Computed values

Calculations on CaLaTeSe (No. 160) with PBEsol yield a bulk modulus B0 of 56 GPa.
With PET-OMat-S (machine-learned potential), we obtain for VPd2Zn (P4/mmm) a bulk modulus B0 of 164 GPa.